Within r2SCAN, titanium on the zirconium site (Ti_Zr) (site 3 of 3) in Ga6Zr10C in P-31m (x_Ti = 5%) is found to have a density of states within about 0.4 eV of the Fermi level of 0.751 states/eV per atom.

Sc3SiS2 in Immm was studied in PBEsol, where its density of states within about 0.4 eV of the Fermi level equals 0.326 states/eV per atom.

Within AM05, a neutral Cu vacancy in Pd2CuIn in P4/mmm (32-atom cell) is found to have a density of states within about 0.4 eV of the Fermi level of 0.261 states/eV per atom.

Within TM, TaAg8 in I4/mmm is found to have a density of states within about 0.4 eV of the Fermi level of 0.633 states/eV per atom.

Within LDA, tungsten on the palladium site (W_Pd) in PdTa in P4/nmm (x_W = 12.5%) is found to have a density of states within about 0.4 eV of the Fermi level of 0.685 states/eV per atom.

Within r2SCAN, a neutral barium vacancy (V_Ba) (next to 4 Ba and 4 Sr) in SrBa3 in Cmcm (periodic cell with 32 atoms) is found to have a density of states within about 0.4 eV of the Fermi level of 1.502 states/eV per atom.

Within PBEsol, nickel on the cadmium site (Ni_Cd) in cadmium selenide in Fm-3m (1 out of 16) is found to have a density of states within about 0.4 eV of the Fermi level of 0.300 states/eV per atom.

Within r2SCAN+rVV10, neutral oxygen at an interstitial site (O_i) in AgAu3La2Si4 in P-4m2 (periodic cell with 30 atoms) is found to have a density of states within about 0.4 eV of the Fermi level of 0.305 states/eV per atom.

Tin on the zirconium site (Sn_Zr) in AlZrSr2O6 in Fm-3m (1 out of 4) was studied in r2SCAN, where its density of states within about 0.4 eV of the Fermi level equals 0.480 states/eV per atom.

A neutral arsenic-on-rhodium antisite defect (As_Rh) (12-fold site) in Rh6SrGeAs3 in P-6m2 (periodic cell with 33 atoms) was studied in HSE06, where its density of states within about 0.4 eV of the Fermi level equals 0.355 states/eV per atom.

Phosphorus on the selenium site (P_Se) in La3Se4 in I-43d (x_P = 12.5%) was studied in r2SCAN+D4, where its density of states within about 0.4 eV of the Fermi level equals 0.561 states/eV per atom.

Ni6Co2CuIn6 in R-3 was studied in PBEsol, where its density of states within about 0.4 eV of the Fermi level equals 0.901 states/eV per atom, its spin polarisation near the Fermi level equals -43.31 %, its largest spin moment on one atom equals 1.791 μB and its energy of mixing from Ni2CuIn2 and Ni2CoIn2 in the P-3m1 structure equals -2.630 meV/atom.